compound  case  functional  remark  out-of-plane polar off-centering of cations relative to anions in cation plane 1 [angstrom]  out-of-plane polar off-centering of cations relative to anions in cation plane 2 [angstrom]  out-of-plane polar off-centering of cations relative to anions in cation plane 3 [angstrom]  out-of-plane polar off-centering of cations relative to anions in cation plane 4 [angstrom]  out-of-plane polar off-centering of cations relative to anions in cation plane 5 [angstrom]  out-of-plane polar off-centering of cations relative to anions in cation plane 6 [angstrom]
Au(001)/P4mm-PbZr$_{0.5}$Ti$_{0.5}$O$_{3}$(001)/Au(001) junction in short circuit  16 cation planes thick, ending in (Zr,Ti)O2 below and PbO above, ordered alloy, fcc Au strained to fit the film, abrupt single-domain model, polarized toward the top interface, planes counted from the interface that the polarization points away from  r2SCAN+rVV10  not checked against measurements  0.31  0.37  0.32  0.42  0.32  0.42
wurtzite-phase Al$_{0.67}$Sc$_{0.33}$N(0001) layer between two molybdenum (110) contacts held at the same potential  8 cation planes thick, ordered alloy with zigzag chains of the rarer cation, bcc Mo strained to fit the film, abrupt single-domain model, polarized from bottom to top, with one N moved from the film's outermost layer into the electrode at the top interface, one per 83 Å², neutral cell, planes counted from the interface that the polarization points away from  r2SCAN+rVV10  not checked against measurements  0.53  0.50  0.51  0.51  0.51  0.51
wurtzite-phase Al$_{0.86}$Sc$_{0.14}$N(0001) layer between two tantalum (111) contacts held at the same potential  8 cation planes thick, ordered alloy with zigzag chains of the rarer cation, bcc Ta strained to fit the film, abrupt single-domain model, planes counted from the interface that the polarization points away from  r2SCAN+rVV10  not checked against measurements; an electrode reconstructed  0.52  0.55  0.55  0.55  0.55  0.54
FE Hf$_{0.5}$Zr$_{0.5}$O$_{2}$(111) (Pca2_1) between (111)-oriented iridium plates with no voltage across them  6 cation planes thick, ordered alloy, fcc Ir strained to fit the film, abrupt single-domain model, polarization counted from cubic fluorite, polarized from bottom to top, with one O vacancy just above cation plane 5 from the bottom (by its place in the cubic fluorite), on a site that is fourfold in the bulk, one per 45 Å², neutral cell, planes counted from the interface that the polarization points away from  r2SCAN+rVV10  not checked against measurements  0.08  0.14  0.13  0.15  0.13  0.47
a shorted capacitor of wurtzite Zn0.67Mg0.33O (0001) between Zr(0001) electrodes  8 cation planes thick, ordered alloy with zigzag chains of the rarer cation, hcp Zr strained to fit the film, single domain, planes counted from the interface that the polarization points away from  r2SCAN+rVV10  not checked against measurements; an interface reacted  2.74  0.64  0.64  0.63  0.63  0.62
w-AlN(0001) parallel-plate capacitor (TaC(110) plates, shorted, V = 0)  8 cation planes thick, rock-salt TaC strained to fit the film, abrupt single-domain model, planes counted from the interface that the polarization points away from  r2SCAN+rVV10  not checked against measurements; an electrode reconstructed  0.58  0.58  0.59  0.59  0.59  0.59
a shorted capacitor of tetragonal (P4mm) BaTiO3 (001) on SrO-ended SrRuO3(001) and under Al(001)  17 cation planes thick, ending in TiO2, cubic perovskite SrRuO3 and fcc Al strained to fit the film, abrupt single-domain model, polarized away from the top interface, reached by spontaneous reversal from the opposite polarity, planes counted from the interface that the polarization points away from  r2SCAN+rVV10  not checked against measurements; an electrode reconstructed  0.26  0.19  0.19  0.17  0.17  0.15
a shorted capacitor of polar (Pca21) HfO2 (111) between Ru(0001) electrodes  6 cation planes thick, hcp Ru strained to fit the film, abrupt single-domain model, polarization counted from cubic fluorite, with 1/2 O added for each outermost cation at its top interface, polarized toward the top interface, planes counted from the interface that the polarization points away from  r2SCAN+rVV10  not checked against measurements  0.17  0.20  0.19  0.20  0.19  0.19